{"compound": "BaZrO3 perovskite", "system": "(001) film at +3% biaxial strain, space group Ima2", "method": "r2SCAN+rVV10", "remark": "not checked against measurements; its symmetry isn't settled", "share of O in the valence band edge": 0.99, "share of Zr in the conduction band edge": 0.89, "share of Ba in the conduction band edge": 0.07}
{"compound": "periodic stack of TiO2 and GeO2 (001) layers sharing one rutile lattice", "system": "3 and 3 cation planes in turn, stress-free, space group Amm2", "method": "r2SCAN+rVV10", "remark": "not checked against measurements", "share of O in the valence band edge": 0.99, "share of Ti in the conduction band edge": 0.86, "share of Ge in the conduction band edge": 0.07, "share of O in the conduction band edge": 0.06}
{"compound": "CaTiO3 perovskite", "system": "(111) film at +2% biaxial strain, space group Pc", "method": "r2SCAN+rVV10", "remark": "not checked against measurements", "share of O in the valence band edge": 0.95, "share of Ti in the conduction band edge": 0.93, "share of O in the conduction band edge": 0.05}
{"compound": "perovskite LaScO3", "system": "(111) film at 0% biaxial strain, space group Pnma", "method": "r2SCAN+rVV10", "remark": "not checked against measurements; functionals give different space groups", "share of O in the valence band edge": 0.95, "share of Sc in the conduction band edge": 0.58, "share of La in the conduction band edge": 0.37}
{"compound": "perovskite superlattice with SrTiO3 and CaTiO3 layered parallel to the (111) plane", "system": "3 + 1 cation layers per period, relaxed at zero stress, P1", "method": "r2SCAN+rVV10", "remark": "not checked against measurements", "share of O in the valence band edge": 0.97, "share of Ti in the conduction band edge": 0.92, "share of O in the conduction band edge": 0.05}
{"compound": "GdScO3 perovskite", "system": "coherently strained (001) film, biaxial ε∥ = -1%, P21/m symmetry", "method": "r2SCAN+rVV10", "remark": "not checked against measurements; 4f levels left out", "share of O in the valence band edge": 0.95, "share of Sc in the conduction band edge": 0.79, "share of Gd in the conduction band edge": 0.12, "share of O in the conduction band edge": 0.09}
{"compound": "anatase-structured TiO2", "system": "coherently strained (101) film, biaxial ε∥ = +3%, C2/m symmetry", "method": "r2SCAN+rVV10", "remark": "not checked against measurements", "share of O in the valence band edge": 0.97, "share of Ti in the conduction band edge": 0.98}
{"compound": "SrTiO3 (perovskite) with vacancy concentrations of 1/8 V_Sr and 1/8 V_O per formula unit", "system": "space group Cm, lowest-energy configuration sampled, fully relaxed at zero pressure", "method": "r2SCAN+rVV10", "remark": "not checked against measurements", "share of O in the valence band edge": 0.99, "share of Ti in the conduction band edge": 0.94}
{"compound": "perovskite SrTiO3:Ba (6 Ba_Sr per 8 f.u.)", "system": "space group Cm, single quasi-random configuration, relaxed stress-free cell", "method": "r2SCAN+rVV10", "remark": "not checked against measurements", "share of O in the valence band edge": 0.99, "share of Ti in the conduction band edge": 0.90, "share of O in the conduction band edge": 0.08}
{"compound": "NdLuO3 perovskite", "system": "space group 62 (Pnma), zero-stress equilibrium geometry", "method": "r2SCAN+rVV10", "remark": "not checked against measurements; 4f levels left out", "share of O in the valence band edge": 0.91, "share of Lu in the valence band edge": 0.08, "share of Nd in the conduction band edge": 0.67, "share of Lu in the conduction band edge": 0.23, "share of O in the conduction band edge": 0.10}
{"compound": "anatase TiO2 with 2 Lu for Ti and 1 O vacancy in 16 formula units", "system": "lowest arrangement found, stress-free, space group P1", "method": "r2SCAN+rVV10", "remark": "not checked against measurements; 4f levels left out", "share of O in the valence band edge": 0.95, "share of Ti in the conduction band edge": 0.97}
{"compound": "PbTiO3 perovskite", "system": "coherently strained (001) film, biaxial ε∥ = -2%, P4mm symmetry", "method": "r2SCAN+rVV10", "remark": "not checked against measurements", "share of O in the valence band edge": 0.66, "share of Pb in the valence band edge": 0.33, "share of Ti in the conduction band edge": 0.98}
{"compound": "Al-substituted rutile TiO2 (16-f.u. supercell, 2 Al_Ti, 1 oxygen vacancy)", "system": "lowest arrangement found, (100) film at 0% biaxial strain, space group Fmm2", "method": "r2SCAN+rVV10", "remark": "not checked against measurements; functionals give different space groups", "share of O in the valence band edge": 0.98, "share of Ti in the conduction band edge": 0.95, "share of O in the conduction band edge": 0.05}
{"compound": "SrTiO3 (perovskite, 8 f.u. cell, 1 Ta in place of Ti, 1 N in place of O)", "system": "most stable configuration found, fully relaxed cell, P1 symmetry", "method": "r2SCAN+rVV10", "remark": "not checked against measurements", "share of O in the valence band edge": 0.63, "share of N in the valence band edge": 0.29, "share of Ti in the conduction band edge": 0.91}
{"compound": "anatase TiO2 with 1 Nd for Ti and 1 interstitial H in 8 formula units", "system": "lowest arrangement found, stress-free, space group P1", "method": "r2SCAN+rVV10", "remark": "not checked against measurements; 4f levels left out", "share of O in the valence band edge": 0.97, "share of Ti in the conduction band edge": 0.96}
{"compound": "perovskite CaTiO3:Sn (6 Sn_Ti per 8 f.u.)", "system": "one SQS supercell relaxed to zero stress, P21 symmetry", "method": "r2SCAN+rVV10", "remark": "not checked against measurements", "share of O in the valence band edge": 0.94, "share of O in the conduction band edge": 0.40, "share of Sn in the conduction band edge": 0.30, "share of Ti in the conduction band edge": 0.24, "share of Ca in the conduction band edge": 0.06}
{"compound": "Ruddlesden-Popper-type Sr3Ti2O7", "system": "I4/mmm, stress-free", "method": "r2SCAN+rVV10", "remark": "not checked against measurements", "share of O in the valence band edge": 0.98, "share of Ti in the conduction band edge": 0.94}
{"compound": "periodic stack of TiO2 and SnO2 (101) layers sharing one rutile lattice", "system": "fully relaxed P21/c cell, repeat of 2 + 1 cation layers", "method": "r2SCAN+rVV10", "remark": "not checked against measurements; the rutile cell can't hold a distortion that may lower it", "share of O in the valence band edge": 0.99, "share of Ti in the conduction band edge": 0.85, "share of O in the conduction band edge": 0.11}
{"compound": "Al-substituted rutile TiO2 (16-f.u. supercell, 2 Al_Ti, 1 oxygen vacancy)", "system": "lowest arrangement found, (110) film strained 50% of the way to the lattice of RuO2, space group Cm", "method": "r2SCAN+rVV10", "remark": "not checked against measurements; the rutile cell can't hold a distortion that may lower it; for one orientation of the dopants", "share of O in the valence band edge": 0.99, "share of Ti in the conduction band edge": 0.95, "share of O in the conduction band edge": 0.05}
{"compound": "anatase TiO2 with 1 Sc for Ti and 1 Sb for Ti in 8 formula units", "system": "lowest arrangement found, stress-free, space group Cm", "method": "r2SCAN+rVV10", "remark": "not checked against measurements", "share of O in the valence band edge": 0.98, "share of Ti in the conduction band edge": 0.98}
{"compound": "(Dy + F)-doped rutile TiO2 (8-f.u. cell, 1 Ti replaced with Dy, 1 O replaced with F)", "system": "space group Cm, lowest-energy configuration sampled, fully relaxed at zero pressure", "method": "r2SCAN+rVV10", "remark": "not checked against measurements; 4f levels left out", "share of O in the valence band edge": 0.97, "share of Ti in the conduction band edge": 0.95}
{"compound": "anatase TiO2 with 1 Zn for Ti and 2 interstitial H in 8 formula units", "system": "lowest arrangement found, stress-free, space group P1", "method": "r2SCAN+rVV10", "remark": "not checked against measurements", "share of O in the valence band edge": 0.88, "share of Zn in the valence band edge": 0.08, "share of Ti in the conduction band edge": 0.98}
{"compound": "anatase TiO2 supercell of 24 formula units with 2 Ti replaced by La and 1 O vacancy", "system": "stress-free orthorhombic cell (Pmm2), most stable ordering examined", "method": "r2SCAN+rVV10", "remark": "not checked against measurements; the anatase cell is partly reconstructed; its symmetry isn't settled", "share of O in the valence band edge": 0.87, "share of Ti in the valence band edge": 0.09, "share of Ti in the conduction band edge": 0.95}
{"compound": "12-formula-unit anatase TiO2 cell containing 4 Al_Ti and 2 oxygen vacancies (V_O)", "system": "space group C2/c, lowest-energy configuration sampled, fully relaxed at zero pressure", "method": "r2SCAN+rVV10", "remark": "not checked against measurements", "share of O in the valence band edge": 0.95, "share of Ti in the valence band edge": 0.05, "share of Ti in the conduction band edge": 0.90, "share of O in the conduction band edge": 0.09}